First-principles data

Formula & Symmetry & Case & Method & Result & measured \\
\hline
orthorhombic AlPO4 (aluminum orthophosphate) & Pnma, #62 & - & r2SCAN & modulus of rigidity 83 GPa; Young's modulus 193 GPa & AlPO4 (α-quartz type, P3121): shear modulus 33.02 GPa (298 K, Hill average from single-crystal constants, ultrasonic pulse) \\
monoclinic GaAlBN3 & P21, #4 & - & r2SCAN & average volume per atom 9.9 Å³/atom & - \\
TlPr2MnTe5 & P1 & - & r2SCAN & E_f -1.16 eV/atom & - \\
(12-30)-oriented hexagonal Nd3Tb3CrBiTe surface & P-6, #174 & - & PBEsol & surface energy per unit area 0.91 J/m^2 & - \\
monoclinic FeGeS2 & P21/m, #11 & - & r2SCAN+rVV10 & calculated band gap Eg 0.23 eV & - \\
monoclinic InGeF7 & P21, #4 & no spin & r2SCAN+U+rVV10 & E_f -2.71 eV/atom & - \\
orthorhombic SrCaAgF5 & Cmcm, #63 & - & r2SCAN & calculated smallest valence-to-conduction band separation at the same k-point 0.13 eV & - \\
Cu5Si3 & P21/m & - & r2SCAN & average volume per atom 13.7 Å³/atom & - \\
monoclinic CaSiO2 & P21, #4 & - & r2SCAN & net magnetization 0.00 μB/atom & - \\
monoclinic ZrAg3Si & C2/m, #12 & - & r2SCAN & E_f -0.37 eV/atom & - \\
MnCuZnP2 & P1 & - & r2SCAN+rVV10 & E_f -0.26 eV/atom & - \\
monoclinic YAl3Te6 & P2/m, #10 & no spin & r2SCAN+rVV10 & crystallographic density Dx 4.69 g/cm^3; atomisation energy per atom 3.79 eV/atom & - \\
rhombohedral Sr3PtC2 & R3m, #160 & - & r2SCAN & average volume per atom 25.0 Å³/atom & - \\
(210)-oriented tetragonal ZrNb3Fe8 surface & P-4m2, #115 & - & r2SCAN & surface energy per unit area 2.69 J/m^2 & - \\
orthorhombic TiSbO2(CO3) & Cmcm, #63 & - & r2SCAN+U+rVV10 & average volume per atom 14.2 Å³/atom & - \\
tetragonal Sc4MoN4 & I4/mmm, #139 & - & r2SCAN & E_f -1.75 eV/atom & - \\
Na2NiAlO4 & Imma & - & r2SCAN & site magnetic moment (max.) 0.89 μ_B; saturation magnetization 0.00 T; magnetic energy difference ΔE = E_other − EFM (lowest-energy other order) -1 meV per magnetic atom & - \\
triclinic Sn2WO7 & P-1, #2 & - & r2SCAN+rVV10 & E_f -2.07 eV/atom & - \\
Y2CoSe2F4 & Cm & - & r2SCAN+rVV10 & crystallographic density Dx 5.53 g/cm^3; atomisation energy per atom 5.63 eV/atom; density of states at the Fermi level 0.091 per eV per atom & - \\
MgFeC2 & P63/mmc & - & r2SCAN & net magnetization 0.00 μB/atom & - \\
orthorhombic BaCaSn & Pnma, #62 & - & r2SCANh & calculated smallest valence-to-conduction band separation at the same k-point 0.91 eV; crystallographic density Dx 4.30 g/cm^3; energy above the convex hull of competing phases -62 meV atom⁻¹ & - \\
tetragonal MgIn2SnP4 & I-42m, #121 & - & r2SCAN+rVV10 & average volume per atom 25.1 Å³/atom & - \\
monoclinic AgCu3MnTeO6 & C2, #5 & - & r2SCAN+U & site magnetic moment (max.) 4.28 μ_B; saturation magnetization 0.00 T; magnetic energy difference ΔE = E_other − EFM (lowest-energy other order) -1.9 meV per magnetic atom & - \\
monoclinic Ba2Sc2Te5 & C2/m, #12 & - & r2SCAN & crystallographic density Dx 5.10 g/cm^3; energy above the convex hull of competing phases 72 meV atom⁻¹; atomisation energy per atom 4.30 eV/atom & - \\